Simulation summary

[MS1] B3PAsSb [#8]: harmonic average of the effective mass of holes over crystal directions = 0.271 m₀
[r²SCAN+D3(BJ)] NbMo3Se8 [P-6m2]: density of states N(E) averaged over approximately EF ± 0.4 eV = 0.222 states/eV per atom
[HSE06] Sr2IrAuIn4 [#38], (010) slab, 6.7 Å film: E_vac − EF = 3.3 eV
[r²SCAN] Y2ScAlO6 [#148], substitutional Ca impurity at the Sc site, 1 in 4: substitution energy E_sub = 5.1 eV
[r²SCAN] SrCa2In2Ge [#63], neutral missing In atom, 36-atom cell, from the pure elements: E_form = 1.5 eV
[r²SCAN] Ta3W3C2N4 [#156], neutral missing C atom (next to 6 W), 48-atom cell, from the pure elements: E_form = 2.3 eV
[HSE06+D3(BJ)] Ga4Se3S [#26], substitutional As impurity at the Se site (site 3 of 3), 1 in 12: calculated largest gap near EF = 1.433 eV, calculated E_LUMO − E_HOMO = 0.000 eV
[r²SCAN] CsAg2Br3 [Cmcm]: cell volume per atom = 35 Å3/atom
[HSE06] YRu6P4 [#187], neutral P on the Ru site (11-fold site), 33-atom cell: density of states N(E) averaged over approximately EF ± 0.4 eV = 0.253 states/eV per atom
[optB88-vdW] NbRuGe [P-6m2], neutral Ru-on-Nb antisite, 36-atom cell: density of states N(E) averaged over approximately EF ± 0.4 eV = 0.543 states/eV per atom
[MACE-MPA-0 (machine-learned potential)] tetragonal Pt3Al [#127], substitutional Sn impurity at the Al site, 1 in 8: substitution energy E_sub = 1.6 eV
[HSE06] YVGe [#129]: density of states N(E) averaged over approximately EF ± 0.2 eV = 0.357 states/eV per atom, spin polarization near the Fermi level = 54.54 %, largest on-site spin moment = 0.254 Bohr magnetons